Computed values

SiO₂/Si(001) interface, Si atom (bonded to 1 H at 1.46 Å and 3 O at 1.62 to 1.64 Å; 3.1 Å into the amorphous SiO2 from the interface) in a stack / PBEsol ΔSCF on HSE06 geometries (remark: atoms' shifts narrowly missed their lab check; one small model of the interface; the frozen core made Si's shifts 12% too large in test molecules; includes this model's interface dipole) / ΔEB(Si 2p) referenced to the average line position inside the silicon: 3.08 eV / Si 2p binding energy shift without final-state screening, measured from the average line inside the silicon: 0.91 eV / ΔBE(Si 2p) from final-state screening (vs. silicon interior average): 2.17 eV